Compound	Symmetry	Theory	Remark	Formation energy per atom [eV atom⁻¹]	measured
rhombohedral In2Al3As5	R-3m, #166	LDA	doubtful: it includes the strain energy of another functional's geometry	-0.17	-
monoclinic InAl2As2Sb	Pm, #6	LDA	-	-0.28	-
tetragonal Pb3Sn2SeTe4	I4mm, #107	optB88-vdW	doubtful: it includes the strain energy of another functional's geometry	-0.40	-
cubic CsLiSeO4	F-43m, #216	r2SCAN+D4	-	-1.58	-
trigonal Pt2Fe7	P-31m, #162	LDA	doubtful: it includes the strain energy of another functional's geometry	0.16	-
tetragonal TiMoSb	I4mm, #107	HSE06	-	-0.21	-
cubic trilithium bismuthide	-	RPA@r2SCAN	doubtful: it includes the strain energy of another functional's geometry	-0.64	formation enthalpy = -234 kJ/mol
Ni3In2Ge	P6/mmm	RPA@r2SCAN	-	-0.15	-